{"formula": "2×1-reconstructed Si(100) with both atoms of each dimer terminated by one Cl apiece", "case": "reaction Cl* + SiMe3(NMe2) → NMe2* + SiMe3Cl (SiMe3(NMe2) = (dimethylamino)trimethylsilane), A = 1.18 nm², P = 10 Pa", "xc": "transition-state theory on HSE06-D3(BJ)//r²SCAN+rVV10", "remark": "r2SCAN+rVV10 missed its lab check on sticking probabilities; a higher saddle may lie on the way", "Arrhenius parameter Ea for the rate constant from the adsorbed state at 250 °C [eV]": 1.89, "decadic logarithm of the rate coefficient in s⁻¹ for reaction out of the adsorbed state at 250 °C": -9.4, "log10 of the back-reaction rate constant in s⁻¹ at 250 °C": -9.7, "lg of the reactive collision probability at the surface at 250 °C": -22.6}
{"formula": "sixth transition state in the aqueous cleavage of the Si-N bond of Si(NH2)2F-NHSiH3 (a cluster model of silicon nitride) by F⁻", "case": "6 further explicit waters, etchant at 1 mol/L, associative path; at this point: H transfer", "xc": "B3LYP-D4/C-PCM", "Si–N_LG distance (LG: leaving group) [Å]": 1.821, "magnitude of the unstable-mode frequency [cm^-1]": 860}
{"formula": "a regular Si-Si bond near the interface of SiO2 on Si(001)", "case": "0.2 Å into the amorphous SiO2 from interface 2, total charge 0, reaction: Si-Si + NH3 → Si-NH2 + H-Si", "xc": "r²SCAN+rVV10", "remark": "one path at one site in one model; the bonds that change differ from those named; not checked against measurements", "forward energy barrier [eV]": 2.91, "reverse barrier [eV]": 0.80, "ΔE = E_final − E_initial [eV]": 2.11}
{"formula": "gaseous VOCl⁻", "case": "quartet, anion of: chlorooxovanadium", "xc": "r²SCAN-D4//ωB97X-D3(BJ)", "remark": "the doublet is spin-contaminated, so the true gap may differ much", "Eel(doublet) − Eel(quartet) [eV]": 0.56}